Computed values

orthorhombic Cr<sub>2</sub>Mn (space group Cmcm), -0.8% biaxial strain in the (010) plane
functional: MEAM (force field)
remark: without LO-TO splitting
highest zone-center phonon frequency: 250 cm-1

rhombohedral ordered Cd<sub>0.75</sub>Mg<sub>0.25</sub>S<sub>0.75</sub>Te<sub>0.25</sub> (space group R3m)
functional: r2SCAN
remark: without LO-TO splitting
highest zone-center phonon frequency: 316 cm-1